DFT results

| compound | symmetry | system | theory | remark | result |
|---|---|---|---|---|---|
| thulium palladium silicide TmPd2Si2 | I4/mmm | (001) surface plane, terminated by half a plane of Tm over Si | r2SCAN | - | work function 3.15 eV |
| zinc iridium fluoride ZnIrF6 | R-3 | (10-11) surface plane, terminated by half a plane of Zn over F | r2SCAN | - | atom-projected moment m of the Ir atoms closest to the surface 0.45 μ_B |
| bixbyite indium sesquioxide | - | Mg(In)-W(In) associate | HSE06 | - | total magnetic moment in charge state +2 0 μ_B |
| strontium molybdenum nitride Sr5Mo2N7 | P-1 | (001) surface plane, terminated by Mo over N, from the bulk band edges | HSE06 | - | conduction band minimum below the vacuum level 1.91 eV |
| Ca2Mg2GeSi | P4mm | point defect H(i) | r²SCAN with HSE06 band edges | - | acceptor level (0/-) above Ev 0.01 eV; acceptor level (0/-) below Ec 0.48 eV |
| zinc-blende MgSe | F-43m | As on Se's site | r²SCAN+rVV10 with HSE06 band edges | - | photoluminescence linewidth at 300 K for recombination of a conduction-band electron with the defect in charge state 0 0.43 eV |
| (10-11)-oriented intermetallic BaPt5 surface | P6/mmm | terminated by half a plane of Pt over Pt and BaPt2 | r2SCAN | - | Δz of surface Pt (positive away from the slab center) -0.17 Å |
| HfO2 (hafnium dioxide) | P2_1/c | Fe(i) diffusion, monoclinic, charge state +3, unpaired electrons: 3 | r2SCAN | If the spin changes on the way, to 5 unpaired electrons, the barrier in r2SCAN could be as low as 3.09 eV; If the spin changes on the way, to 5 unpaired electrons, the barrier in HSE06 could be as low as 2.86 eV | barrier to long-range migration in three dimensions 3.42 eV |
| delafossite copper(I) aluminate | R-3m | point defect O(i) | HSE06 | - | donor level (+/0) above Ev 0.84 eV; donor level (+/0) below Ec 2.64 eV; acceptor level (0/-) above Ev 1.91 eV; acceptor level (0/-) below Ec 1.58 eV; double acceptor level (-/2-) above Ev 2.41 eV; double acceptor level (-/2-) below Ec 1.08 eV |
| (010)-oriented olivine-type sodium tetrachlorozincate surface | - | terminated by half a plane of Na over Cl, from the bulk band edges | r2SCAN | - | conduction band minimum below the vacuum level 2.18 eV |
| manganese platinum sulfide Mn2PtS6 | C2/m | - | r²SCAN+rVV10 | - | layer exfoliation energy 19.1 meV Å⁻²; E_exfoliation 64 meV per atom; E_exf (lower-energy stacking) 19.7 meV Å⁻² |
| sulvanite Cu3NbTe4 | P-43m | vanadium substituting for Nb | r²SCAN+rVV10 with HSE06 band edges | - | number of unpaired electrons per defect of charge 0 0.00; number of unpaired electrons per defect of charge -1 1 |
| NbTe4 | P4/mcc | - | r²SCAN+rVV10 | - | E_f -0.37 eV per atom |
| rutile titania | P4_2/mnm | point defect V(Ti) | HSE06 | sensitive to the host's soft mode; the host may rearrange around v_Ti(0) | total magnetic moment in charge state 0 2 μ_B |
| MgSnAsP | I2_12_12_1 | point defect Li(Mg) | HSE06 | - | acceptor level (0/-) above Ev 0.04 eV; acceptor level (0/-) below Ec 1.67 eV |
| Ba2Nd2Cu2Ti2O11 | P4/mmm | (101) surface, ending in half a plane of Nd over CuO2, from the bulk band edges | r2SCAN | 4f levels left out | conduction band minimum below the vacuum level 3.79 eV |